{"compound": "Ag3Ge", "space_group": "Pmmn", "method": "PET-MAD-S 1.6 (machine-learned potential)", "G_Hill [GPa]": 18.21, "modulus of elasticity (Hill average) [GPa]": 51.36, "highest zone-center phonon frequency of the computed cell [cm^-1]": 157.5, "Hill-averaged Poisson ratio": 0.410, "longitudinal sound speed in the polycrystalline material [km/s]": 3.543, "isotropic aggregate V_S [km/s]": 1.385}
{"compound": "Ir₂CoPdSi₂ (iridium cobalt palladium silicide)", "space_group": "P3m1", "method": "PET-OMat-S (machine-learned potential)", "G_Hill [GPa]": 59.34, "modulus of elasticity (Hill average) [GPa]": 163.0, "C11 [GPa]": 323.9, "C12 [GPa]": 228.3, "C13 [GPa]": 153.4, "C33 [GPa]": 257.5}
{"compound": "AuCdAlTe3", "space_group": "Cm", "method": "PET-MAD-S 1.6 (machine-learned potential)", "G_Hill [GPa]": 15.02, "modulus of elasticity (Hill average) [GPa]": 40.60, "Hill-averaged Poisson ratio": 0.352, "longitudinal sound speed in the polycrystalline material [km/s]": 3.238, "isotropic aggregate V_S [km/s]": 1.547, "θ_D^el [K]": 163.6}
{"compound": "Ta-Zn compound TaZn₃", "space_group": "I4/mmm", "method": "MACE-MPA-0 (machine-learned potential)", "G_Hill [GPa]": 67.17, "modulus of elasticity (Hill average) [GPa]": 174.1, "C11 [GPa]": 210.3, "C12 [GPa]": 127.6, "C13 [GPa]": 108.4, "C33 [GPa]": 179.6}
{"compound": "La-Co-In compound La₂CoIn₈", "space_group": "P4/mmm", "method": "PET-OMat-S (machine-learned potential)", "G_Hill [GPa]": 30.64, "modulus of elasticity (Hill average) [GPa]": 77.82, "C11 [GPa]": 97.38, "C12 [GPa]": 32.77, "C13 [GPa]": 37.98, "C33 [GPa]": 94.90}
{"compound": "Ag₂PtF₆ (silver platinum fluoride)", "space_group": "P3̄m1", "method": "PET-MAD-S 1.6 (machine-learned potential)", "remark": "doubtful: the cell is unstable against strain in DFT", "G_Hill [GPa]": 12.23, "modulus of elasticity (Hill average) [GPa]": 34.37, "C11 [GPa]": 97.75, "C12 [GPa]": 52.13, "C13 [GPa]": 46.00, "C33 [GPa]": 71.04}
{"compound": "Pd-Ag compound Pd₈Ag₃", "space_group": "C2/m", "method": "SevenNet-0 (machine-learned potential)", "G_Hill [GPa]": 26.53, "modulus of elasticity (Hill average) [GPa]": 74.51, "Hill-averaged Poisson ratio": 0.405, "longitudinal sound speed in the polycrystalline material [km/s]": 3.877, "isotropic aggregate V_S [km/s]": 1.552, "θ_D^el [K]": 207.3}
{"compound": "Mn-Co-Pt-Ni compound MnCo₂PtNi₄", "space_group": "P4/mmm", "method": "SevenNet-0 (machine-learned potential)", "G_Hill [GPa]": 63.00, "modulus of elasticity (Hill average) [GPa]": 172.1, "C11 [GPa]": 265.5, "C12 [GPa]": 198.8, "C13 [GPa]": 183.7, "C33 [GPa]": 260.3}
{"compound": "KSnTa₂O₆ (potassium tin tantalum oxide)", "space_group": "Fm3̄m", "method": "MACE-MPA-0 (machine-learned potential)", "G_Hill [GPa]": 79.80, "modulus of elasticity (Hill average) [GPa]": 207.4, "C11 [GPa]": 325.7, "C12 [GPa]": 95.80, "C44 [GPa]": 62.27, "Hill-averaged Poisson ratio": 0.299}
{"compound": "W₂GaC (tungsten gallium carbide)", "space_group": "R3̄m", "method": "SevenNet-0 (machine-learned potential)", "remark": "doubtful: it relaxed to a cell whose proportions differ from the given one's by over 8%", "G_Hill [GPa]": 62.51, "modulus of elasticity (Hill average) [GPa]": 172.7, "C11 [GPa]": 323.3, "C12 [GPa]": 169.3, "C13 [GPa]": 209.5, "C33 [GPa]": 397.8}
{"compound": "ordered CdS₀.₂₅Te₀.₇₅", "space_group": "P3m1", "method": "r2SCAN meta-GGA", "G_Hill [GPa]": 13.97, "modulus of elasticity (Hill average) [GPa]": 37.86, "C11 [GPa]": 62.62, "C12 [GPa]": 35.75, "C13 [GPa]": 30.45}
{"compound": "Fe-Ru-Pt-Ni compound Fe₂Ru₂Pt₄Ni₅", "space_group": "Cm", "method": "PET-OMat-S (machine-learned potential)", "G_Hill [GPa]": 83.66, "modulus of elasticity (Hill average) [GPa]": 215.4, "Hill-averaged Poisson ratio": 0.287, "longitudinal sound speed in the polycrystalline material [km/s]": 4.549, "isotropic aggregate V_S [km/s]": 2.485, "θ_D^el [K]": 350.1}